Simulation summary

compound & case & functional & remark & result \\
\hline
the sublimation 1/2 Al2(C8H15N2)2(Me)4(s) → AlC10H21N2(g) (C8H15N2 has SMILES CC(C)(C)N=C1CCC[N-]1) & molecular crystal, space group P21/c, 4 formula units per primitive cell & rev-vdW-DF2 & this method missed its lab check on differences between like compounds; this functional's sublimation energies depend on the pseudopotentials & static energy of sublimation ΔE$_{sub}$, phonons and molecular vibrations excluded 118.8 kJ/mol; ΔH$_{subl}$ at 298 K (est., static energy less 2RT) 113.9 kJ/mol \\
solid Ni(C13H14) (C13H14 has SMILES c1c[cH-]c(CCCc2ccc[cH-]2)c1) & molecular crystal in the P21/c structure, primitive cell of 4 formula units & rev-vdW-DF2 & this method missed its lab check on differences between like compounds; this functional's sublimation energies depend on the pseudopotentials & static energy of sublimation ΔE$_{sub}$, phonons and molecular vibrations excluded 98.9 kJ/mol; ΔH$_{subl}$ at 298 K (est., static energy less 2RT) 94.0 kJ/mol; static sublimation energy without molecular relaxation 100.4 kJ/mol; energy change on relaxing an isolated molecule from its crystal geometry -1.4 kJ/mol \\
RhF$_{6}$ as a crystalline solid & molecular crystal, space group Pnma, 4 formula units per primitive cell, hypothetical packing copied from the Ir analogue & PBE0-D4//rev-vdW-DF2 & the same calculation in rev-vdW-DF2 missed its lab check on differences between like compounds & static energy of sublimation ΔE$_{sub}$, phonons and molecular vibrations excluded 37.6 kJ/mol; enthalpy change on sublimation at 298 K 32.7 kJ/mol; D4 vdW part of the vibrationless sublimation energy 43.6 kJ/mol \\
sublimation Ga2(C6H9F3NO)2(Me)4(s) → Ga2(C6H9F3NO)2(Me)4(g) (C6H9F3NO has SMILES CC(C)(C)N=C([O-])C(F)(F)F) & molecular lattice, sp. gr. P21/c, primitive-cell Z = 2, hypothetical packing borrowed from the Al congener, ordered version of a disordered structure & r2SCAN-D4//rev-vdW-DF2 & the same calculation in rev-vdW-DF2 missed its lab check on differences between like compounds & static energy of sublimation ΔE$_{sub}$, phonons and molecular vibrations excluded 111.5 kJ/mol; ΔH$_{subl}$ at 298 K (est., static energy less 2RT) 106.5 kJ/mol; D4 vdW part of the vibrationless sublimation energy 80.7 kJ/mol \\